DFT results

Crystal, System, Functional, Remark, Lower limit of the log10 uptake rate ratio (Cl-terminated SiGe to SiO2) at 400 °C, Lower limit of the log10 uptake rate ratio (Cl-terminated SiGe to SiO2) at 500 °C, Lower limit of the log10 uptake rate ratio (Cl-terminated SiGe to SiO2) at 600 °C, High end of the range of log10 uptake rate ratios for Cl-capped SiGe over SiO2 at 400 °C, High end of the range of log10 uptake rate ratios for Cl-capped SiGe over SiO2 at 500 °C, High end of the range of log10 uptake rate ratios for Cl-capped SiGe over SiO2 at 600 °C
Cl-terminated Si0.5Ge0.5(100)-(2×1) with each dimer atom singly Cl-capped vs. non-crystalline SiO2 with 4.1 OH per nm², "initial uptake of Si3H8 with no inhibitor, precursor at 10 Pa", transition-state theory on ωB97M-V//r²SCAN+rVV10 (no better than guessing on published processes), "r2SCAN+rVV10 missed its lab check on sticking probabilities; first steps on ideal surfaces, not a film's selectivity; one patch of a glass that a learned potential made; the limits are for a further step that takes 1 s or no time; the slab has a lower form; this approach missed its lab check on selectivity; uptake on Cl-terminated SiGe may be too low", -4.3, -3.7, -3.3, 0.5, 0.5, 0.4